Simulation summary

rev-vdW-DF2 run on *HCHO → *HCO + *H over Ru(0001) (remark: this method missed its lab check) finished: transition-state energy relative to the adsorbed reactant = 0.13 eV, transition-state energy referenced to the vapor-phase reactant = -1.27 eV
r2SCAN+rVV10//rev-vdW-DF2 run on reaction MoH2(Cp)* → MoH2* + (Cp)* on Mo(110) (remark: the same calculation in rev-vdW-DF2 missed its lab check) finished: transition-state energy relative to the adsorbed reactant = 0.43 eV
optB88-vdW//rev-vdW-DF2 run on surface reaction SiHOC(CH3)(CHC(CH3)(O))_ads → acac_ads + SiH_ads on Ir(111), acac: acetylacetonate (remark: the same calculation in rev-vdW-DF2 missed its lab check) finished: transition-state energy relative to the adsorbed reactant = 0.68 eV
r2SCAN+rVV10//rev-vdW-DF2 run on loss of one Br atom from adsorbed SiBrCl3 to the surface, forming SiCl3* and Br*, on Si-terminated Mo3Si(110) (remark: the same calculation in rev-vdW-DF2 missed its lab check; an adsorbed state has a lower form, perhaps behind a barrier; DFT didn't follow the whole path) finished: transition-state energy relative to the adsorbed reactant = 0.28 eV
RPBE//rev-vdW-DF2 run on the reaction SiClF2* → SiClF* + F* on Si-terminated C49-TiSi2(021) (axes a < c < b) finished: transition-state energy relative to the adsorbed reactant = 0.78 eV
optB88-vdW//rev-vdW-DF2 run on surface reaction RhF_ad → Rh_ad + F_ad on I/Rh(111) (I precoverage 4.0 atoms nm⁻²), surface cell area 1.01 nm² (remark: the same calculation in rev-vdW-DF2 missed its lab check on clean surfaces' barriers; the saddle has no imaginary mode on a rigid slab) finished: transition-state energy relative to the adsorbed reactant = 0.39 eV, activation barrier for the back reaction starting from separately adsorbed products = 0.24 eV, ΔE_TS relative to the clean surface (gas-phase reference for both) = -0.25 eV
optB88-vdW//rev-vdW-DF2 run on the reaction CH3OH* → CH3O* + H* on Si-terminated NbSi2(10-12) (remark: the same calculation in rev-vdW-DF2 missed its lab check) finished: transition-state energy relative to the adsorbed reactant = 0.43 eV, transition-state energy referenced to the vapor-phase reactant = -0.20 eV
RPBE//rev-vdW-DF2 run on the reaction AlCpCl* → Al(Cp)* + Cl* on Al/Sc-terminated Al3Sc(111) (remark: the top lies below the separated reactants or products) finished: transition-state energy relative to the adsorbed reactant = -0.06 eV